First-principles data

| Crystal | Space group | Theory | E_f [eV per atom] | measured |
|---|---|---|---|---|
| triclinic CsK₆Lu₇Hf₅O₂₄ | P1 | DFT (r2SCAN) | -3.27 | - |
| CuZnS2 | I-42d | DFT (r2SCAN) | -0.57 | - |
| rhombohedral LiHfGeTaO₆ | R3m | DFT (r2SCAN) | -2.71 | - |
| GeSiSb2As2 | Pbam | DFT (r2SCAN) | -0.04 | - |
| Sr2SnO4 | Cmce | r2SCANh | -2.64 | - |
| orthorhombic Ca₃Pd₁₅Ag₂ | Cmmm | DFT (r2SCAN) | -0.31 | - |
| orthorhombic Ru₇IrB₁₆ | Imm2 | DFT (r2SCAN) | -0.29 | - |
| tetragonal PdTiCl₆ | I4₁22 | r2SCAN+U | -1.29 | - |
| orthorhombic KLa₂Ti₆Bi₁₀ | Fmmm | r2SCAN+rVV10 | -0.53 | - |
| monoclinic La₂PbSb₃Se₂ | C2/m | r2SCAN+rVV10 | -1.20 | - |
| triclinic Ag₁₅CuNbP₁₅N₃₂ | P1 | r2SCANh | -0.20 | - |
| SrCaY2Sc4Ga2Si2S4 | P21/m | DFT (r2SCAN) | -1.57 | - |
| HgMoTe2 | P63/mmc | r2SCAN+rVV10 | -0.20 | - |
| monoclinic NiTe₃ | C2/m | r2SCAN+rVV10 | -0.13 | - |
| monoclinic Hf₆W₃Mo₂Re₆Zn | C2 | DFT (r2SCAN) | -0.31 | - |
| orthorhombic GeAs₂Te₅ | Pnma | DFT (PBEsol) | 0.04 | - |
| rhombohedral SnGeTe₂ | R3m | r2SCAN+rVV10 | -0.15 | - |
| monoclinic CdBeTe₂ | Cc | r2SCAN+rVV10 | -0.47 | - |
| rhombohedral Rb₄Zr₅O₁₂ | R3̄ | r2SCAN+rVV10 | -3.16 | - |
| AgBi2O6 | C2/m | DFT (r2SCAN) | -0.61 | - |
| orthorhombic CuMg₃AlTe₅ | C222 | r2SCAN+rVV10 | -0.76 | - |
| tetragonal LiBSe₂ | I4̄2d | r2SCAN+rVV10 | -0.67 | - |
| trigonal Bi₂In₂Se₅ | P3̄m1 | r2SCAN+rVV10 | -0.48 | - |
| Sc2O3 | Pna21 | hybrid DFT (HSE06) | -3.64 | Sc2O3 (C-type (bcc), Ia-3): formation enthalpy -1909 kJ/mol, or -3.957 eV/atom (298.15 K) |